Simulation summary

Calculations on the surface reaction Mo(C₂H₅)F₅_ads → MoF₅_ads + C₂H₅_ads over Mo(110) with harmonic transition-state theory on rev-vdW-DF2 (remark: this method missed its lab check on barriers; only an estimate, as no saddle converged; a reactant or product has no intact minimum) yield a log10 of the site-normalized backward rate constant in s⁻¹ at unit coverages, 300 °C of 1.2.